Mn₂B(101) (I4/mcm), 7.9 Å film by PBEsol (remark: doubtful) -> workfunction 4.24 eV
SrCa₂Ga₂(100) (I4/mmm), 14.5 Å film by r²SCAN+SOC -> workfunction 2.72 eV